First-principles data

## Cu3ZnV4O14 (P1), temperature: 100
r2SCAN+U results
remark: without scattering by spins
mean lattice thermal conductivity with one isotope of each element at 100 K by the Boltzmann equation in r2SCAN+U: 3.72 W/(m K)